First-principles data

compound, symmetry, system, theory, remark, result
Cd2Mg2CsAs3, P4mm, "neutral vacancy on the As sublattice (next to 4 Mg), periodic cell with 32 atoms", r2SCAN, -, mean outward shift of the defect site's first shell of neighbours 0.003 Å; largest shift of a host atom 0.110 Å
ZnMgSeTe, R3m, "neutral Se-on-Te antisite defect, periodic cell with 28 atoms", r2SCAN, -, mean outward shift of the defect site's first shell of neighbours -0.155 Å; largest shift of a host atom 0.166 Å
IrBiO4, P-1, "neutral Bi vacancy, 36-atom cell", r2SCAN, -, mean outward shift of the defect site's first shell of neighbours -0.019 Å; largest shift of a host atom 0.276 Å
SrIr2In9, P6/mmm, "neutral In-on-Ir antisite, 36-atom cell", r2SCAN, -, mean outward shift of the defect site's first shell of neighbours 0.229 Å; largest shift of a host atom 0.816 Å
MnRu2As, P4/mmm, "neutral Mn-on-Ru antisite, 32-atom cell", r2SCAN, doubtful, mean outward shift of the defect site's first shell of neighbours 0.013 Å; largest shift of a host atom 0.063 Å
In7Mg2Ba3, C2/m, "neutral vacancy on the In sublattice (6-fold site), periodic cell with 36 atoms", r2SCAN, -, mean outward shift of the defect site's first shell of neighbours -0.064 Å; largest shift of a host atom 0.097 Å
Mo2RuTe4, P1, "neutral Ru vacancy (site 2 of 2), 28-atom cell", r2SCAN, -, mean outward shift of the defect site's first shell of neighbours -0.031 Å; largest shift of a host atom 0.227 Å
In3Ga3WO12, R3, "neutral Ga vacancy, 38-atom cell", HSE06, -, mean outward shift of the defect site's first shell of neighbours 0.288 Å; largest shift of a host atom 0.721 Å
Ge7Si3, Cm, "neutral vacancy on the Ge sublattice (site 2 of 7), periodic cell with 30 atoms", r2SCAN, -, mean outward shift of the defect site's first shell of neighbours -0.273 Å; largest shift of a host atom 0.399 Å
Ti5V3C4, Cm, "neutral Ti vacancy (site 2 of 5), 36-atom cell", r2SCAN, -, mean outward shift of the defect site's first shell of neighbours 0.097 Å; largest shift of a host atom 0.136 Å
Pt3SnS4Se4, P3m1, "neutral vacancy on the Se sublattice (site 2 of 4), periodic cell with 36 atoms", r²SCAN+D3(BJ), -, mean outward shift of the defect site's first shell of neighbours -0.044 Å; largest shift of a host atom 0.113 Å
Al6Ni3CoRu2, P3m1, "neutral Al-on-Ru antisite defect (next to 8 Al, 3 Ni and 3 Ru), periodic cell with 48 atoms", r2SCAN, -, mean outward shift of the defect site's first shell of neighbours 0.023 Å; largest shift of a host atom 0.186 Å
In4NPAs2, P-42m, "neutral vacancy on the N sublattice, periodic cell with 32 atoms", r2SCAN, -, mean outward shift of the defect site's first shell of neighbours 0.150 Å; largest shift of a host atom 0.165 Å
Al2Ta3Zr3C4, P3m1, "neutral vacancy on the Ta sublattice (site 1 of 3), periodic cell with 36 atoms", PBEsol, -, mean outward shift of the defect site's first shell of neighbours 0.091 Å; largest shift of a host atom 0.103 Å
Zn2Be2STe3, P-4m2, "neutral Te-on-Be antisite defect, periodic cell with 32 atoms", r2SCAN, -, mean outward shift of the defect site's first shell of neighbours 0.486 Å; largest shift of a host atom 0.505 Å
SnGe3, Pmm2, "neutral vacancy on the Ge sublattice (next to 2 Ge and 2 Sn), periodic cell with 32 atoms", r2SCAN, -, mean outward shift of the defect site's first shell of neighbours -0.426 Å; largest shift of a host atom 0.522 Å
MoVNb2, F-43m, "neutral vacancy on the vanadium sublattice, periodic cell with 32 atoms", r2SCAN, -, mean outward shift of the defect site's first shell of neighbours -0.062 Å; largest shift of a host atom 0.136 Å
GeSi6C6Sn, Cm, "neutral C-on-Si antisite defect (site 1 of 6), periodic cell with 28 atoms", r2SCAN, -, mean outward shift of the defect site's first shell of neighbours -0.204 Å; largest shift of a host atom 0.232 Å
CoMo2Ti3, P4/mmm, "neutral vacancy on the Ti sublattice (14-fold site), periodic cell with 24 atoms", r2SCAN, -, mean outward shift of the defect site's first shell of neighbours -0.035 Å; largest shift of a host atom 0.196 Å
Al2Ni3PdHf2, P-4m2, "neutral Pd-on-Ni antisite defect (site 1 of 3), periodic cell with 32 atoms", r2SCAN, -, mean outward shift of the defect site's first shell of neighbours 0.051 Å; largest shift of a host atom 0.059 Å
Cs4HCl2Br, P2/m, "neutral vacancy on the Cs sublattice (next to 2 Br, 3 Cl and 1 H), periodic cell with 32 atoms", r2SCAN, -, mean outward shift of the defect site's first shell of neighbours 0.192 Å; largest shift of a host atom 0.338 Å
A15 Nb3Sb, -, "neutral vacancy on the Sb sublattice, periodic cell with 32 atoms", r2SCAN, -, mean outward shift of the defect site's first shell of neighbours -0.018 Å; largest shift of a host atom 0.021 Å
InAl2As3, Cmc21, "neutral As vacancy (next to 3 Al and 1 In), 36-atom cell", r2SCAN, -, mean outward shift of the defect site's first shell of neighbours -0.170 Å; largest shift of a host atom 0.781 Å
Pb2SSe, Pm, "neutral Pb vacancy (site 1 of 6), 24-atom cell", PBEsol, -, mean outward shift of the defect site's first shell of neighbours 0.068 Å; largest shift of a host atom 0.102 Å
Al3NiRhIr, P3m1, "neutral vacancy on the Ir sublattice, periodic cell with 36 atoms", r2SCAN, -, mean outward shift of the defect site's first shell of neighbours -0.028 Å; largest shift of a host atom 0.097 Å
Mo3WS3Se5, P1, "neutral Se-on-S antisite defect (site 3 of 3), periodic cell with 24 atoms", HSE06+D3, -, mean outward shift of the defect site's first shell of neighbours 0.021 Å; largest shift of a host atom 0.030 Å
SnNi4U, F-43m, "neutral vacancy on the Sn sublattice, periodic cell with 24 atoms", PBEsol, -, mean outward shift of the defect site's first shell of neighbours -0.086 Å; largest shift of a host atom 0.372 Å
GaIn3Hf12, P4/mmm, "neutral vacancy on the Hf sublattice (site 2 of 5), periodic cell with 32 atoms", r2SCAN, -, mean outward shift of the defect site's first shell of neighbours -0.080 Å; largest shift of a host atom 0.159 Å
Cd2Pb2SSe3, P1, "neutral vacancy on the Se sublattice (site 1 of 3), periodic cell with 32 atoms", HSE06, -, mean outward shift of the defect site's first shell of neighbours -0.555 Å; largest shift of a host atom 0.711 Å
AlCoTa4, P4/mcc, "neutral Co-on-Al antisite defect, periodic cell with 24 atoms", r2SCAN, -, mean outward shift of the defect site's first shell of neighbours -0.074 Å; largest shift of a host atom 0.086 Å
GaAu3Mg4, P4/mmm, "neutral vacancy on the Ga sublattice, periodic cell with 32 atoms", r2SCAN, -, mean outward shift of the defect site's first shell of neighbours -0.069 Å; largest shift of a host atom 0.163 Å
Sn2Al2Ba, I4/mmm, "neutral vacancy on the Ba sublattice, periodic cell with 25 atoms", PBEsol, doubtful: the result may have an error that comes from the set-up or the analysis, mean outward shift of the defect site's first shell of neighbours -0.012 Å